{"formula": "Hf2MnPt9", "sg": "P4/mmm", "case": "spins ferromagnetic", "xc": "r2SCAN", "average DOS within approximately ±0.4 eV of the Fermi level [states/eV per atom]": 0.487, "spin polarization near the Fermi level [%]": 14.20, "largest local spin magnetic moment μ_spin [μB]": 4.150}